Simulation summary

* In2Te (P-3m1), neutral In(i) center, 54-site supercell: PBEsol (remark: doubtful) electronic DOS in a window of about ±0.4 eV centered on the Fermi energy 0.371 states/eV per atom
* In4Al2N5As (Cm): r2SCAN+D3(BJ) electronic DOS in a window of about ±0.4 eV centered on the Fermi energy 0.065 states/eV per atom
* Au4GaSnSb2 (I4/mmm): r2SCAN+D3(BJ)+SOC electronic DOS in a window of about ±0.4 eV centered on the Fermi energy 0.435 states/eV per atom
* Ba2Rh3IrSn4 (P-4m2): mBEEF electronic DOS in a window of about ±0.4 eV centered on the Fermi energy 0.604 states/eV per atom
* Sc6As3PS2 (C2/m), neutral S(As) center (site 1 of 2), 36-site supercell: rev-vdW-DF2 electronic DOS in a window of about ±0.4 eV centered on the Fermi energy 0.341 states/eV per atom
* Ta2NiAl3 (R-3m), In(Al) center, 1 out of 12: optPBE-vdW electronic DOS in a window of about ±0.4 eV centered on the Fermi energy 0.574 states/eV per atom
* Na2CrMoO4 (P2/m), W(Mo) center, 1 out of 4: PBEsol (remark: doubtful: the cell isn't fully relaxed) electronic DOS in a window of about ±0.4 eV centered on the Fermi energy 0.126 states/eV per atom, degree of spin polarisation around EF 17.87 %, total spin magnetic moment of the cell 12 Bohr magnetons, largest single-site spin moment (m_max) 2.449 Bohr magnetons
* Ti3GaN2 (P63/mmc), neutral B(i) center, 48-site supercell: HSEsol electronic DOS in a window of about ±0.4 eV centered on the Fermi energy 0.332 states/eV per atom
* TaRu2Pt (P4/mmm), neutral Va(Pt) center, 32-site supercell: PBEsol electronic DOS in a window of about ±0.4 eV centered on the Fermi energy 0.807 states/eV per atom
* Mg4Ag4Zn7Ga (C2), distant dopant pair: r2SCAN electronic DOS in a window of about ±0.4 eV centered on the Fermi energy 0.280 states/eV per atom
* NbS2 (P-6m2), As(S) center (site 3 of 4), 1 out of 24: optB88-vdW electronic DOS in a window of about ±0.4 eV centered on the Fermi energy 0.724 states/eV per atom
* Y8O3N3 (C222): TPSS electronic DOS in a window of about ±0.4 eV centered on the Fermi energy 0.514 states/eV per atom